Calculated properties

## monoclinic HfO2(001) on amorphous SiO2, added F atom (bonded to 2 Hf at 2.08 to 2.10 Å with an angle of 153°; 0.9 Å into the monoclinic HfO2 from the interface) at an O vacancy with added 2 F (charge 0; 0.1 Å into the amorphous SiO2 from the interface) in a stack
HSE06 hybrid DFT results
remark: one small model of the interface; atoms move off their sites
q_F (IAO, ground state): -0.48 e